Computed values

r2SCAN+rVV10 predicts that Hg₂NpO₄ (P-1) (300 K) has a frequency below which heat is carried (50%) of 49 cm-1 and a frequency below which heat is carried (90%) of 286 cm-1.